Q: What does r²SCAN+rVV10 give for K2MnS3 [Cmcm, #63]?
A: The states at the Fermi level is 0.062 per eV per atom.

Task: estimate the r²SCAN+rVV10 result for tin selenide [I4/m, #87].
Answer: energy of formation -0.36 eV per atom
Measurements on SnSe (Pnma) find a formation enthalpy of -88.7 kJ/mol, or -0.45966 eV/atom.

Q: What does r²SCAN give for Ba6PtTi5O18 [P3m1, #156]?
A: The electrons per atom (filled shells, O 2p) is 5.1 and the band centre from the valence band top (filled shells, O 2p) is -2.54 eV.

Task: estimate the r²SCAN result for YAl8 [I4/mmm, #139].
Answer: field gradient Vzz (Y) -1.19 ×10²¹ V/m² and field gradient's asymmetry (Y) 0.00

Q: What does r²SCAN give for Mg3Pd2Zn7 [R-3m, #166]?
A: The energy of formation is -0.29 eV per atom.

Task: estimate the r²SCAN+rVV10 result for Pd2VTe6 [Pnnm].
Answer: mean Bader charge (Pd) -0.15 e, mean Bader charge (V) 1.10 e and mean Bader charge (Te) -0.13 e

Task: estimate the r²SCAN result for Ti2CoB2 [Cmmm, #65].
Answer: states at the Fermi level per eV per atom of its element (Ti 3d) 0.66, states at the Fermi level per eV per atom of its element (Co 3d) 0.38 and states at the Fermi level per eV per atom of its element (B 2p) 0.092

Task: estimate the r²SCAN result for Sc2GaAl3 [Pmm2, #25].
Answer: bulk modulus 91 GPa

Q: What does r²SCAN+rVV10 shifted to the HSE06 gap give for Ba2S3 [Cm, #8]?
A: The refractive index at 589 nm (along b) is 2.16, the refractive index at 589 nm (at 28° from c) is 2.17 and the refractive index at 589 nm (at 36° from a) is 2.54.

Q: What does r²SCAN give for Ti4Ta2WMo2 [P-1, #2]?
A: The field gradient Vzz (Ta) is -4.17 ×10²¹ V/m², the field gradient's asymmetry (Ta) is 0.69, the quadrupole coupling size (Ta) is 320 MHz, the highest NQR line (Ta) is 65.0 MHz, the field gradient Vzz (W) is -7.74 ×10²¹ V/m² and the field gradient's asymmetry (W) is 0.74.

Q: What does r²SCAN give for SrMgPd5P2 [P4/mmm, #123]?
A: The states at the Fermi level is 0.26 per eV per atom.

Task: estimate the r²SCAN result for HfZrSbAs [P6_3mc, #186].
Answer: interband ε2 (3 eV) 16 and interband ε2 (5 eV) 9.3

Task: estimate the r²SCAN result for ScHfRhIr [F-43m, #216].
Answer: colour CIELAB (L*) 68, colour CIELAB (a*) 8, colour CIELAB (b*) 7 and colour CIELAB (C*) 11

Task: estimate the r²SCAN result for MgAuGa [P-62m, #189].
Answer: interband ε2 (0.5 eV) 103, interband ε2 (0.75 eV) 77, interband ε2 (1 eV) 46, interband ε2 (1.25 eV) 38, interband ε2 (1.5 eV) 25 and interband ε2 (2 eV) 18

Q: What does r²SCAN give for Heusler TbCu2In?
A: The colour CIELAB (L*) is 76, the colour CIELAB (a*) is -7, the colour CIELAB (b*) is 6 and the colour CIELAB (C*) is 9.

Task: estimate the r²SCAN result for Ca5MgPd6 [Immm, #71].
Answer: volume 20.5 Å³ per atom

Task: estimate the r²SCAN result for Ca2Ag3Au2 [C2/m, #12].
Answer: states at the Fermi level 0.32 per eV per atom

Q: What does r²SCAN give for LaY2Au3 [P4/mmm, #123]?
A: The bulk modulus is 86 GPa.

Task: estimate the r²SCAN result for CrFe2Rh2 [C2/c, #15].
Answer: states at the Fermi level 0.65 per eV per atom

Q: What does r²SCAN+rVV10 give for WMoS4 [Cmm2, #35] (remark: elastically unstable)?
A: The elastic constant (C11) is 240 GPa, the elastic constant (C12) is 16.3 GPa, the elastic constant (C13) is 59.4 GPa, the elastic constant (C22) is 42.5 GPa, the elastic constant (C23) is 6.2 GPa and the elastic constant (C33) is 239 GPa.

Task: estimate the r²SCAN result for Y8GeAs3Se4 [R-3m, #166].
Answer: colour CIELAB (L*) 57, colour CIELAB (a*) 3, colour CIELAB (b*) -6 and colour CIELAB (C*) 7

Q: What does r²SCAN give for ximengite (bismuth phosphate)?
A: The hole mass (in the ab plane) is 3.8 m_e and the hole mass (along c) is 3.8 m_e.

Task: estimate the r²SCAN result for Sr2Pd4AgSn3 [P-4m2, #115].
Answer: permittivity at 633 nm (ε1) -8.7 and permittivity at 633 nm (ε2) 8.3

Task: estimate the r²SCAN+U+rVV10 result for PbMnI4 [C2/m, #12].
Answer: field gradient Vzz (Pb) -4.02 ×10²¹ V/m², field gradient's asymmetry (Pb) 0.99, field gradient Vzz (Mn) -0.86 ×10²¹ V/m², field gradient's asymmetry (Mn) 0.70, quadrupole coupling size (Mn) 6.84 MHz and highest NQR line (Mn) 1.90 MHz